bare Co(0001), surface Co atom (bonded to 9 Co, and to N and C of the adsorbate; 0.2 Å above the adsorbate-free surface's top heavy atom) beside the adsorbed product of the step NMe2* → MeN=CH2* + H* (earlier: NMe2 is adsorbed alone), coverage 1.19 per nm² | RPBE ΔSCF on r2SCAN+rVV10 geometries (remark: its lab check passed, but had no case like this; its calibration, in a metal, may not carry over; the product may have lower forms; about the mean of a spin-split line) | BE(Co 2p3/2) relative to the Fermi edge with single-line experimental calibration: 778.35 eV
bare monoclinic HfO2(-111), Co atom (bonded to 7 C, and to Hf of the surface) of intact adsorbed CoCp(CO)2, coverage 0.76 per nm² | HSE06 ΔSCF on r2SCAN+rVV10 geometries (remark: its lab check passed, but had no case like this; its calibration, in a metal, may not carry over; less sure for a transition metal in a compound) | Co 2p3/2 core-level binding energy (CLBE, from the surface's pre-adsorption vacuum level, aligned to one measured peak): 785.37 eV